## TiMoN2 in P3m1, neutral Mo vacancy (site 1 of 2), 32-atom cell
WC results
density of states within about 0.4 eV of the Fermi level: 0.472 states/eV per atom
net spin moment of the cell: 0.001 μB
largest spin moment on one atom: 0.000 μB

## Ga3AlN3P in P3m1, trigonal, neutral vacant aluminum site, supercell size: 32 atoms
PBE results
density of states within about 0.4 eV of the Fermi level: 0.091 states/eV per atom

## Mg2AuCu3 in R-3m, rhombohedral, neutral gold antisite on the copper site, -0.75% biaxial strain in the (0001) plane (cubic {111}), 24-atom supercell
PBE results
density of states within about 0.4 eV of the Fermi level: 0.380 states/eV per atom

## rock-salt ScAs in Fm-3m, cubic
PBEsol results
density of states within about 0.4 eV of the Fermi level: 0.149 states/eV per atom

## Pt3PdGeSi3 in Pm, monoclinic, neutral vacant platinum site (next to 1 Ge, 2 Pd, 2 Pt and 5 Si), supercell size: 32 atoms
PBEsol results
density of states within about 0.4 eV of the Fermi level: 0.266 states/eV per atom

## HfWSn2Si4O16 in P-4m2, tetragonal
PBEsol results
density of states within about 0.4 eV of the Fermi level: 0.211 states/eV per atom
energy of mixing from HfSnSi2O8 and WSnSi2O8 in the I-4m2 structure: 3.837 meV/atom

## ScAgSn in P-62m, hexagonal, substitutional lead impurity at the silver site, 16.7% Pb substitution
r2SCAN results
density of states within about 0.4 eV of the Fermi level: 0.506 states/eV per atom

## Hf8N5 in P-4m2, neutral N vacancy (site 1 of 4), 26-atom cell
r2SCAN results
density of states within about 0.4 eV of the Fermi level: 0.492 states/eV per atom

## Hf2TiC3 in Cmmm, orthorhombic
r2SCAN results
density of states within about 0.4 eV of the Fermi level: 0.128 states/eV per atom

## Co2ZrSi2 in I4/mmm, tetragonal, substitutional niobium impurity at the zirconium site, sublattice concentration 1/5
PBEsol results
density of states within about 0.4 eV of the Fermi level: 0.571 states/eV per atom

## IrPd2NiGe2 in P4/nmm
revPBE results
density of states within about 0.4 eV of the Fermi level: 0.423 states/eV per atom

## BaMg2 in P63/mmc
PBEsol results
density of states within about 0.4 eV of the Fermi level: 0.844 states/eV per atom